DFT results

compound; space group; system; theory; remark; result
rhombohedral indium gallium zinc oxide; No. 160; Mn on the In site, 1 of 7 replaced; DFT (PBEsol); -; "total spin magnetic moment of the cell 3.926 μ_B; maximum site-projected spin moment 3.368 μ_B"
tetragonal Ti₄CoPd(110) slab; No. 123; 8.5 Å thick layer; HSE06 hybrid DFT; -; net spin moment 0.44 Bohr magnetons per atom
trigonal LiGaPb₂O₆(10-10) slab; No. 162; 4.7 Å thick layer; r2SCAN meta-GGA; -; ionization energy 6.14 eV
HfTiNi2; P21/m; -; SevenNet-l3i5 (machine-learned potential); -; ΔH_f -0.51 eV/atom
Co4B3; C2/c; neutral Co vacancy (site 1 of 2), 42-atom cell; r2SCAN meta-GGA; -; "average outward breathing displacement of the defect's nearest neighbours -0.035 Å; maximum host-atom displacement 0.112 Å"
GaAl2N3; I-4m2; (100) surface, 9.4 Å film; LDA (VWN); doubtful: it includes the strain energy of another functional's geometry; surface energy per unit area 2.41 J/m^2
tetragonal VPd₂Ag(110) slab; No. 123; 3.9 Å thick layer; r2SCAN meta-GGA; -; "N(E) within ~0.2 eV of E_F 0.734 states/eV per atom; spin polarisation of the electronic states near the Fermi level 42.55 %; maximum site-projected spin moment 2.107 μ_B"
rhombohedral NbSb₁₃Te₂₁; No. 146; -; HSE06 hybrid DFT; doubtful; "computed largest energy gap near the Fermi level 0.427 eV; computed HOMO-LUMO gap 0.427 eV"
monoclinic Ir₇NiGe₄; No. 12; -; r2SCAN meta-GGA; -; N(E) within ~0.4 eV of E_F 0.566 states/eV per atom
tetragonal iron hemiboride; No. 140; Ga on the B site, x_Ga = 12.5%; DFT (PBEsol); -; "a-axis lattice constant 5.081 Å; c lattice constant 4.221 Å; average distance from the dopant site to its 10 nearest neighbors 2.278 Å; volumetric strain based on volume per atom 5.527 %"
MnRuNiAl; F-43m; -; HSE06 hybrid DFT; doubtful: it includes the strain energy of another functional's geometry; ΔH_f -0.53 eV/atom
monoclinic Co₂Pt₃Ni₄; No. 12; -; HSE12; -; computed band gap 0.00 eV